MEAM (force field) gives moissanite-6H (CSi) (initial space group P63mc, form 1) an energy relative to the P3m1 phase of 0.52 meV atom⁻¹.